crystal & system & theory & remark & result \\
\hline
low-cristobalite SiO2(101) carrying 4.9 single (Q³) SiOH groups per 100 Å² & reaction O-SiHCl2* + H2O2 → O-SiHCl(OOH)* + HCl (co-reactant's ligand exchange; following O-H* + SiHCl3 → O-SiHCl2* + HCl; the grafted Si is bonded to one O of the surface), simulation box cross-sectional area: 1.63 nm2 & r2SCAN+rVV10 & charges from the smooth valence density & Bader charge of the reacting Si atom at the transition state 2.95 e; Bader charge of the reacting Cl atom at the transition state -0.71 e \\
fluorinated m-HfO2(-111), F areal density 18.3 × 10¹⁴ cm⁻² & ligand transfer F* + SnCl4 → Cl* + SnFCl3, which hands Cl to a top Hf atom (originally bonded to 5 F and 3 O), periodic surface cell, 1.31 nm² in area & rev-vdW-DF2//r2SCAN+rVV10 & not checked against measurements; the starting site has a lower form; the surface is metastable, as it has a lower form & energy of the most strongly bound state found (relative to the separated reactants) -0.30 eV; reaction energy (from the most strongly bound state found to the separated products) 1.04 eV \\